Computed values

compound & system & functional & result \\
\hline
gaseous ZnMeBr⁺ & doublet, cation of: bromo(methyl)zinc & ωB97X-D3(BJ) & Zn-C distance 2.185 Å; Zn-Br distance 2.190 Å; Br-Zn-C angle 179 degrees \\
gaseous ZnMe2(OMe2) & - & PBE0-D3(BJ) & Zn-C distance (centre to ligand) 1.941 Å; Zn-O distance (centre to ligand) 2.436 Å; intrinsic atomic orbital charge on the central Zn 1.21 e; Bader charge on the central Zn 0.88 e \\
gaseous Zn(N(CH3)2)(C2H5) & - & PBE0-D3(BJ) & Zn-C distance (centre to ligand) 1.923 Å; Zn-N distance (centre to ligand) 1.807 Å; intrinsic atomic orbital charge on the central Zn 1.23 e; Bader charge on the central Zn 0.91 e \\